Calculated properties

* intermetallic ZrNb2W in P4/mmm: r²SCAN unscreened free-electron (Drude) plasma energy 6.29 eV, lowest principal unscreened plasma frequency 5.30 eV, lowest plasmon energy 13.41 eV, localised surface plasmon Q factor (−ε1/ε2) for 633 nm light 0.21, absorptance averaged over the solar spectrum in the opaque limit 34 %, VLT (10 nm film) 19 %